DFT results

formula  space group  system  functional  remark  result
CoFe₂Pd₉  P4/mmm, #123  -  DFT (r2SCAN)  -  density of states within about 0.4 eV of the Fermi level 0.698 states/eV per atom; spin polarisation near the Fermi level -49.47 %; largest spin moment on one atom 3.638 μB
Ge₄PbSi₁₀Sn  Amm2, #38  +1.5% biaxial strain in (010), no Poisson relaxation  DFT (r2SCAN)  doubtful  mean electron effective mass 0.23 m_e
F₂HK  C2/m, #12  lattice fixed to that of TlHF₂  DFT (PBEsol)  -  elastic Debye temperature 249.5 K
NbPd2Al  P63/mmc  -  AM05  -  density of states within about 0.2 eV of the Fermi level 0.682 states/eV per atom